Calculated properties

HISS gives a H2 molecule at an interstitial site in amorphous InGaZnO with an In:Ga:Zn ratio of 3:1:2 (remark: a learned potential made the glass; not checked against measurements) a standard deviation over sites beside voids of the lowest single-hop barrier (charge 0, from H2 to one H on metal and a hydroxyl) of 0.27 eV and a standard deviation over sites beside voids of the lowest single-hop barrier (charge 0, H2 moves to another place) of 0.49 eV. DFT-r2SCAN predicts that a single H2 molecule in an interstitial position in amorphous 1:1 In-Ga oxide (remark: a learned potential made the glass; not checked against measurements) has a standard deviation over sites beside voids of the lowest single-hop barrier (charge 0, from H2 to one H on metal and a hydroxyl) of 0.12 eV and a standard deviation over sites beside voids of the lowest single-hop barrier (charge 0, H2 moves to another place) of 0.39 eV.